DFT results

bare TiN(100) versus amorphous SiO2 with 4.1 OH per nm², initial uptake of MoCl5 after the inhibitor ethanol (100 Pa; a layer with a one-molecule gap in each cell wherever it stays), precursor at 10 Pa by transition-state theory on r²SCAN+rVV10 (no better than guessing on published processes) (remark: this method missed its lab check on sticking probabilities; first steps on ideal surfaces, not a film's selectivity; one patch of a glass that a learned potential made; the slab has a lower form; this approach missed its lab check on selectivity; uptake on TiN(100) is rough) -> log10 of the uptake rate on TiN(100) over that on SiO2 (250 °C) 1.0